Calculated properties

Q: What does optB88-vdW//r²SCAN+rVV10 give for the reaction WF6 → WF5* + F* at a full inhibitor layer of butanethiol (bound by BuSH → C4H9S* + ½ H2; 6.1 per nm²) on bare tungsten(110) (surface cell area 1.48 nm²) (remark: not checked against measurements; its electronic state is in doubt; the inhibitors move aside, over an unknown barrier; the top may be a constrained point on the way into the layer)?
A: The apparent activation energy relative to the separated reactants is 2.25 eV and the inhibitor-induced shift in transition-state energy (inhibited minus uninhibited surface, each at its best site) is 3.90 eV.

Task: estimate the rev-vdW-DF2//r²SCAN+rVV10 result for the reaction [C6H4FN]H* + Hf(NMe2)4 → [C6H4FN]Hf(NMe2)3* + HNMe2 (Hf(NMe2)4 = tetrakis(dimethylamido)hafnium) at a full inhibitor layer of FC6H4NH2 (bound by FC6H4NH2 + OH* → C6H5NF* + H2O; 3.3 per nm²) on amorphous HfO2 with 6.7 OH per nm² (1.19 nm² cell) (remark: not checked against measurements; one patch of a glass that a learned potential made; other bonds change too).
Answer: reaction energy to the adsorbed products, relative to the separated reactants 0.43 eV and ΔEr for non-interacting reactants going to non-interacting products 0.32 eV

Task: estimate the r²SCAN+rVV10 result for the reaction [C4H10Si]H* + Ru(EtCp)2 → [C4H10Si]Ru(EtCp)* + EtCpH (Ru(EtCp)2 = bis(ethylcyclopentadienyl)ruthenium) at a full inhibitor layer of butylsilane (bound by SiH3(nBu) → SiC4H11* + ½ H2; 6.1 per nm²) on bare copper(111) (surface cell area 1.48 nm²) (remark: not checked against measurements; from a constrained structure, not a true saddle).
Answer: apparent activation energy relative to the separated reactants 9.78 eV and energy barrier with respect to the adsorbed state 10.24 eV

Q: What does transition-state theory on optB88-vdW//r²SCAN+rVV10 give for bis(ethylcyclopentadienyl)ruthenium adsorbed on a full inhibitor layer of 1,2-ethanedithiol (bound by ethanedithiol → C2H5S2* + ½ H2; 3.4 per nm²), less one molecule per cell, on clean TiN(100) surface (surface cell area 1.78 nm²) (remark: not checked against measurements; the reference layer relaxed to a lower form; with estimated vibrations)?
A: The Arrhenius parameter Ea of molecular desorption at 250 °C is 1.28 eV, the common logarithm of k_des in s⁻¹ for the molecularly adsorbed species leaving intact at 150 °C is 3.0, the common logarithm of k_des in s⁻¹ for the molecularly adsorbed species leaving intact at 250 °C is 5.9 and the common logarithm of k_des in s⁻¹ for the molecularly adsorbed species leaving intact at 350 °C is 7.9.

Task: estimate the transition-state theory on HSE06-D3(BJ)//r²SCAN+rVV10 result for the reaction acetone → acetone* (bound by its C and its O, with one of the surface's OH pulled off it and onto the C in the product's settled form) on amorphous Al₂O₃ with 7.2×10¹⁴ OH/cm² (1.11 nm² supercell, gas pressure 10 Pa) (remark: r2SCAN+rVV10 missed its lab check on sticking probabilities; a lower path may exist; includes a surface proton's move; one patch of a glass that a learned potential made; the slab has a lower form).
Answer: Arrhenius parameter Ea for the rate constant from the adsorbed state at 250 °C 1.15 eV, log10 of the forward rate constant from the adsorbed state (s⁻¹) at 250 °C 0.9 and log10(r_fwd / s⁻¹) per site at 250 °C, reverse reaction neglected -3.1

Task: estimate the optB88-vdW//r²SCAN+rVV10 result for the reaction [C4H9S]* + MoCl5 → Cl* + [C4H9S]MoCl4 at a full inhibitor layer of butanethiol (bound by BuSH → C4H9S* + ½ H2; 6.5 per nm²), less one molecule per cell, on clean NiAl(110) surface (surface cell area 0.92 nm²) (remark: not checked against measurements; a lower path may exist; from a constrained structure, not a true saddle; the reference layer relaxed to a lower form; the top may be a constrained point on the way into the layer).
Answer: apparent activation energy relative to the separated reactants -0.12 eV

Task: estimate the transition-state theory on optB88-vdW//r²SCAN+rVV10 result for RuO4 adsorbed on a full inhibitor layer of octylphosphonic acid (bound by OctPO3H2 → PC8H18O3* + ½ H2; 5.7 per nm²) on bare ruthenium(0001) (1.57 nm² supercell, gas pressure 10 Pa) (remark: not checked against measurements; with estimated vibrations).
Answer: log10 of the equilibrium site occupancy (fraction of sites) by the intact molecule at 250 °C, neglecting reactions -3.0

Q: What does transition-state theory on rev-vdW-DF2//r²SCAN+rVV10 give for the reaction Mo(MeCp)(CO)(NO)* + H2 → MoH(CO)(NO)* + MeCpH on amorphous MoO3 with 4.1 OH per nm² (a model of molybdenum's native oxide), carrying the product of Mo(MeCp)(CO)2(NO) → Mo(MeCp)(CO)(NO)* + CO (1.46 nm² supercell, gas pressure 10 Pa) (remark: not checked against measurements; its electronic state is in doubt; one patch of a glass that a learned potential made; the precursor's own reaction is doubtful)?
A: The Arrhenius desorption energy E_des of the gaseous product, T = 250 °C is 0.88 eV and the decadic logarithm of the rate constant for release of the gaseous product from the surface in s⁻¹ at 250 °C is 9.4.

Q: What does transition-state theory on rev-vdW-DF2//r²SCAN+rVV10 (no better than guessing on published processes) give for the initial uptake of bis(2,4-dimethylpentadienyl)ruthenium with no inhibitor on clean Ru(0001) vs. a-Si₃N₄ bearing 4.3 NH₂/nm² and 4.3 NH/nm² (precursor pressure of 10 Pa) (remark: this method missed its lab check on sticking probabilities; first steps on ideal surfaces, not a film's selectivity; one patch of a glass that a learned potential made; the slab has a lower form; this approach missed its lab check on selectivity; uptake on Ru(0001) may be too high; uptake on Si3N4 may be too high)?
A: The lg of the substrate-to-substrate uptake rate ratio, Ru(0001) divided by Si₃N₄, T = 150 °C is 10.6, the lg of the substrate-to-substrate uptake rate ratio, Ru(0001) divided by Si₃N₄, T = 250 °C is 9.7 and the lg of the substrate-to-substrate uptake rate ratio, Ru(0001) divided by Si₃N₄, T = 350 °C is 9.1.

Task: estimate the HSE06-D3(BJ)//r²SCAN+rVV10 result for the reaction O-H* + HfCl4 → O-HfCl3* + HCl at a full inhibitor layer of (dimethylamino)dimethyl(3,3,3-trifluoropropyl)silane (bound by SiMe2(C2H4CF3)(NMe2) + H* → SiC5H10F3* + C2H7N; 2.1 per nm²), less one molecule per cell, on amorphous SiO₂ with 4.1×10¹⁴ OH/cm² (surface cell area 1.45 nm²) (remark: not checked against measurements; one patch of a glass that a learned potential made; the slab has a lower form).
Answer: apparent activation energy relative to the separated reactants -0.37 eV, energy barrier with respect to the adsorbed state 0.62 eV, inhibitor-induced shift in transition-state energy (inhibited minus uninhibited surface, each at its best site) 0.36 eV, reaction energy to the adsorbed products, relative to the separated reactants -0.75 eV and ΔEr for non-interacting reactants going to non-interacting products -0.35 eV

Q: What does transition-state theory on rev-vdW-DF2//r²SCAN+rVV10 give for tetrakis(dimethylamido)hafnium adsorbed on a full inhibitor layer of (dimethylamino)trimethylsilane (bound by SiMe3(NMe2) → SiC3H9* + C2H6N*; 1.1 per nm²), less one molecule per cell, on Mo(110), with half a layer of O in threefold hollows (2×1) (1.82 nm² cell, gas at 10 Pa) (remark: not checked against measurements; with estimated vibrations)?
A: The log10 of the equilibrium site occupancy (fraction of sites) by the intact molecule at 250 °C, neglecting reactions is 0.0.

Q: What does transition-state theory on ωB97M-V//r²SCAN+rVV10 give for tetrakis(ethylmethylamido)hafnium adsorbed on 4H-SiC(0001) with 1 ML of H (one atop each surface Si) (surface cell area 1.56 nm²) (remark: not checked against measurements; on the hexagonally stacked one of this polytype's two terraces)?
A: The common logarithm of k_des in s⁻¹ for the molecularly adsorbed species leaving intact at 150 °C is 10.5 and the common logarithm of k_des in s⁻¹ for the molecularly adsorbed species leaving intact at 250 °C is 12.1.

Q: What does r²SCAN+rVV10 give for H2 adsorbed on wurtzite CoO(0001) with 5.7 bridging OH per nm² (a model of cobalt's native oxide), carrying the product of Ru(EtCp)2 → C14H17Ru* + H* (by C-H scission, and then H2O leaves to the gas, taking the surface's OH with it) (surface cell area 1.40 nm²) (remark: the precursor's own reaction is doubtful)?
A: The change in the cell's dipole moment on adsorption (positive if its positive end points outward) is 0.00 e Å, the ZPE correction to E_ads is 0.05 eV and the harmonic entropy change of adsorption, ΔS_ads(250 °C, 1 bar) is -70 J/(mol K).

Task: estimate the rev-vdW-DF2//r²SCAN+rVV10 result for the reaction MoCl5 → MoCl4* + Cl* at a full inhibitor layer of aniline (bound by aniline → C6H6N* + H*; 3.6 per nm²) on clean (111) face of CoSi₂ exposing a Si-Co-Si triple layer (surface cell area 1.10 nm²) (remark: not checked against measurements).
Answer: reaction energy to the adsorbed products, relative to the separated reactants -1.49 eV

Q: What does optB88-vdW//r²SCAN+rVV10 give for the reaction Ru(tmm)(CO)3 → C7H5O3Ru* + H* (by C-H scission; Ru(tmm)(CO)3 = tricarbonyl(trimethylenemethane)ruthenium) at a full inhibitor layer of pyridine (bound by pyridine → C5H4N* + ½ H2; 4.2 per nm²), less one molecule per cell, on bare platinum(111) (surface cell area 1.67 nm²) (remark: not checked against measurements; the inhibitors move aside, over an unknown barrier; the top may be a constrained point on the way into the layer)?
A: The apparent activation energy relative to the separated reactants is 0.53 eV and the inhibitor-induced shift in transition-state energy (inhibited minus uninhibited surface, each at its best site) is 2.74 eV.

Task: estimate the transition-state theory on optB88-vdW//r²SCAN+rVV10 result for the reaction MoO2Cl2 → MoO2Cl* + Cl* (opening one of the surface's Si-Ge bonds) on dimerized (100) face of Si₀.₅Ge₀.₅ (2×1 reconstruction, every dimer atom singly H-terminated) (1.22 nm² supercell, gas pressure 10 Pa) (remark: r2SCAN+rVV10 missed its lab check on sticking probabilities; one random arrangement of the alloy; the product can fall back, so it assumes a further step that takes 1 s; with estimated vibrations).
Answer: log₁₀ of the net reaction rate per surface site (s⁻¹) at 150 °C, side reactions ignored -12.0, log₁₀ of the net reaction rate per surface site (s⁻¹) at 250 °C, side reactions ignored -11.3, log₁₀ of the net reaction rate per surface site (s⁻¹) at 350 °C, side reactions ignored -11.6 and log₁₀ of the net reaction rate per surface site (s⁻¹) at 450 °C, side reactions ignored -11.9